DFT results

Within r2SCAN+rVV10, HCHO on an otherwise clean Ir(111) surface (not dissociated, surface concentration 0.98E14 cm-2) (remark: at best metastable, as a reacted form is lower in r2SCAN+rVV10) is found to have a net Bader charge on the adsorbate of -0.48 e and a work function change on adsorption of -0.28 eV.
Within r2SCAN+rVV10, AlMe2Cl adsorbed on α-cristobalite SiO2(101) with 4.9 single silanols per nm² (not dissociated, surface concentration 0.61E14 cm-2) is found to have a net Bader charge on the adsorbate of 0.07 e and a vacuum level shift on adsorption of 0.25 eV.
CHC(CH)CH adsorbed on Si-terminated hexagonal MoSi2(10-11) was studied in rev-vdW-DF2, where its net Bader charge on the adsorbate equals -2.61 e, its work function change on adsorption (one adsorbate per 1.07 nm²) equals -0.35 eV and its highest harmonic wavenumber of the adsorbate equals 3036 cm-1.
Within rev-vdW-DF2, Rh(C2H4)2(acac) adsorbed on Rh(211) precovered with 11.2 B per nm² (1.78 nm² cell, acac: acetylacetonate) is found to have a net Bader charge on the adsorbate of -0.33 e, a work function change on adsorption of -0.80 eV and a highest harmonic wavenumber of the adsorbate of 3111 cm-1.
Zr(NEtMe)4 adsorbed on bare AlN(10-10) (not dissociated, surface concentration 0.59E14 cm-2) was studied in r2SCAN+rVV10 (remark: partly dissociated, with a bond stretched by over 18%), where its net Bader charge on the adsorbate equals -0.58 e and its vacuum level shift on adsorption equals -1.12 eV.
Within r2SCAN+rVV10, atomic Cl adsorbed on Ge(111), with one Cl on each top Ge atom (coverage of 0.80 × 10¹⁴ cm⁻²) (remark: a self-trapped state could be lower; the gap nearly closes, so it's sensitive to the cell and method; a bond of the surface opens) is found to have a net Bader charge on the adsorbate of -0.50 e, a vacuum level shift on adsorption of 0.03 eV and a magnitude of the adsorbate's Hirshfeld spin moment of 0.00 μB.
Within r2SCAN+rVV10, CH2F2 precursor or reactant on a fluorinated α-Al2O3(0001) surface with 15.3 bridging fluorine atoms per nm² (not dissociated, surface concentration 0.73E14 cm-2) is found to have a net Bader charge on the adsorbate of 0.00 e and a vacuum level shift on adsorption of -0.16 eV.
Within r2SCAN+rVV10, NMe3 adsorbed on bare C54-TiSi2(001) (not dissociated, surface concentration 0.64E14 cm-2) (remark: the thin slab distorts; the surface is metastable, as it has a lower form) is found to have a net Bader charge on the adsorbate of -0.03 e and a work function change on adsorption of -0.57 eV.
CCHCHCHCC on Ru(10-15) was studied in rev-vdW-DF2, where its net Bader charge on the adsorbate equals -1.32 e, its work function change on adsorption (one adsorbate per 1.35 nm²) equals -0.32 eV and its highest harmonic wavenumber of the adsorbate equals 3054 cm-1.
surface-bound BC on silicon-terminated tetragonal WSi2(112) was studied in rev-vdW-DF2, where its net Bader charge on the adsorbate equals -2.20 e, its work function change on adsorption (one adsorbate per 1.24 nm²) equals 0.01 eV and its highest harmonic wavenumber of the adsorbate equals 1207 cm-1.
CH3C(CH)N adsorbed on W(110) was studied in rev-vdW-DF2, where its net Bader charge on the adsorbate equals -1.43 e, its work function change on adsorption (one adsorbate per 1.14 nm²) equals -0.46 eV and its highest harmonic wavenumber of the adsorbate equals 3037 cm-1.
MoNF3 adsorbed on Mo/N-terminated β-Mo2N(001) was studied in rev-vdW-DF2, where its net Bader charge on the adsorbate equals -1.55 e, its work function change on adsorption (one adsorbate per 1.08 nm²) equals 0.50 eV and its highest harmonic wavenumber of the adsorbate equals 832 cm-1.
atomic P adsorbed on Al/Sc-terminated Al3Sc(111) was studied in rev-vdW-DF2, where its net Bader charge on the adsorbate equals -1.88 e, its work function change on adsorption (one adsorbate per 1.16 nm²) equals -0.05 eV and its highest harmonic wavenumber of the adsorbate equals 244 cm-1.
NH2 adsorbed on Mo(110) precovered with 7.1 NH per nm² (1.12 nm² cell) was studied in rev-vdW-DF2 (remark: the layer has a lower arrangement that the search missed; the search may have missed a lower arrangement of the layer), where its net Bader charge on the adsorbate equals -0.50 e, its work function change on adsorption equals -0.18 eV and its highest harmonic wavenumber of the adsorbate equals 3398 cm-1.
Within rev-vdW-DF2, CH3CH2CH2 adsorbed on IrAl(110) exposing both Al and Ir atoms is found to have a net Bader charge on the adsorbate of -0.15 e, a work function change on adsorption (one adsorbate per 1.02 nm²) of -0.46 eV and a highest harmonic wavenumber of the adsorbate of 3012 cm-1.
adsorbed SiBr4 on clean NiAl(110) (not dissociated, surface concentration 1.08E14 cm-2) was studied in r2SCAN+rVV10 (remark: at best metastable, as a reacted form is lower in r2SCAN+rVV10), where its net Bader charge on the adsorbate equals -0.04 e and its work function change on adsorption equals -0.27 eV.
SiCl adsorbed on Ti5Si3(0001) exposing both Si and Ti atoms was studied in rev-vdW-DF2 (remark: the program warned about an electronic state), where its net Bader charge on the adsorbate equals -0.76 e, its work function change on adsorption (one adsorbate per 1.44 nm²) equals 0.06 eV and its highest harmonic wavenumber of the adsorbate equals 447 cm-1.
Within r2SCAN+rVV10, AlEt3 adsorbed on 4H-SiC(0001), with one OH on each top Si atom (not dissociated, surface concentration 1.02E14 cm-2) (remark: an idealized termination) is found to have a net Bader charge on the adsorbate of 0.07 e and a vacuum level shift on adsorption of 0.68 eV.
Within rev-vdW-DF2, adsorbed CH3NCN on Si-terminated CoSi2(111) is found to have a net Bader charge on the adsorbate of -1.42 e, a work function change on adsorption (one adsorbate per 1.12 nm²) of -0.65 eV and a highest harmonic wavenumber of the adsorbate of 3040 cm-1.
Within rev-vdW-DF2, SiCl2SiCl3 on Ni/Si-terminated NiSi(111) with 2.6 preadsorbed Si atoms per nm² (1.16 nm² surface supercell) is found to have a net Bader charge on the adsorbate of -0.17 e, a work function change on adsorption of 0.22 eV and a highest harmonic wavenumber of the adsorbate of 578 cm-1.
Within r2SCAN+rVV10, PMe3 adsorbed on bare Cu(111) (coverage 1.14 per nm², intact) is found to have a net Bader charge on the adsorbate of 0.21 e and a work function change on adsorption of -1.40 eV.
Within r2SCAN+rVV10, trisilylamine adsorbed on Si(111), with one CH3 on each top Si atom (not dissociated, surface concentration 0.87E14 cm-2) is found to have a net Bader charge on the adsorbate of 0.00 e and a vacuum level shift on adsorption of 0.05 eV.
Ti(HCl)(NH2)Cl2 adsorbed on N/Ti-terminated TiN(100) was studied in rev-vdW-DF2, where its net Bader charge on the adsorbate equals -0.37 e, its work function change on adsorption (one adsorbate per 1.07 nm²) equals 0.24 eV and its highest harmonic wavenumber of the adsorbate equals 3429 cm-1.
Ru(EtCp)2 adsorbed on β-Si3N4(0001) with 6.0 OH and 6.0 NH per nm² (coverage 0.67 per nm², intact) was studied in r2SCAN+rVV10 (remark: the surface is metastable, as it has a lower form), where its net Bader charge on the adsorbate equals 0.07 e and its vacuum level shift on adsorption equals -0.67 eV.
Sn(NMe2)4 adsorbed on hydroxylated monoclinic ZrO2(-111), with 4.5 bridging OH per nm² (not dissociated, surface concentration 0.75E14 cm-2) was studied in r2SCAN+rVV10 (remark: a bond of the surface opens), where its net Bader charge on the adsorbate equals 0.04 e and its vacuum level shift on adsorption equals -0.04 eV.
Within r2SCAN+rVV10, GeH4 adsorbed on bare rutile SnO2(110) (coverage 0.78 per nm², intact) (remark: at best metastable, as a reacted form is lower in r2SCAN+rVV10) is found to have a net Bader charge on the adsorbate of 0.12 e and a vacuum level shift on adsorption of -0.63 eV.
Within r2SCAN+rVV10, AlMe2Cl adsorbed on bare zinc-blende ZnS(110) (not dissociated, surface concentration 0.82E14 cm-2) is found to have a net Bader charge on the adsorbate of 0.09 e and a vacuum level shift on adsorption of -0.04 eV.
CH3NH adsorbed on Co(0001) was studied in rev-vdW-DF2, where its net Bader charge on the adsorbate equals -0.36 e, its work function change on adsorption (one adsorbate per 0.85 nm²) equals -0.69 eV and its highest harmonic wavenumber of the adsorbate equals 3307 cm-1.
Within rev-vdW-DF2, Al(CH3)2Cl adsorbed on the CH3-precovered Al-terminated θ-CuAl2(001) surface (6.8 CH3/nm²) (1.46 nm² surface supercell) (remark: the surface itself rearranges) is found to have a net Bader charge on the adsorbate of -0.01 e, a work function change on adsorption of 0.25 eV and a highest harmonic wavenumber of the adsorbate of 3014 cm-1.
Within rev-vdW-DF2, CH3CC adsorbed on Si-terminated IrSi(011) (axes b < a < c) is found to have a net Bader charge on the adsorbate of -1.57 e, a work function change on adsorption (one adsorbate per 1.57 nm²) of -0.26 eV and a highest harmonic wavenumber of the adsorbate of 3012 cm-1.
RuCpEt(CO)2 adsorbed on bare monoclinic WO3(001) (coverage 0.92 per nm², intact) was studied in r2SCAN+rVV10, where its net Bader charge on the adsorbate equals 0.06 e and its vacuum level shift on adsorption equals -1.33 eV.
HfCl4* on hexagonal La2O3(0001) hydroxylated to 10.0 OH per nm² (not dissociated, surface concentration 0.83E14 cm-2) was studied in r2SCAN+rVV10 (remark: one of several forms of this termination; the surface is metastable, as it has a lower form; a bond of the surface opens), where its net Bader charge on the adsorbate equals -0.33 e and its vacuum level shift on adsorption equals 2.05 eV.